{"compound": "YMn2B2(100) slab", "space_group": "I4/mmm, no. 139", "system": "5.1 Å thick film", "method": "DFT (PBEsol)", "WF [eV]": 4.02}
{"compound": "Al8C3N4", "space_group": "R-3m", "method": "revTPSS", "average DOS within approximately ±0.4 eV of the Fermi level [states/eV per atom]": 0.094}
{"compound": "KNaLa2Sn4O12", "space_group": "I4/mmm, no. 139", "method": "mBJ", "remark": "doubtful", "directional harmonic mean hole mass ⟨1/m_h*⟩⁻¹ [mₑ]": 2.474}
{"compound": "TiMoC", "space_group": "R3m, no. 160", "method": "DFT-LDA", "average DOS within approximately ±0.4 eV of the Fermi level [states/eV per atom]": 0.749}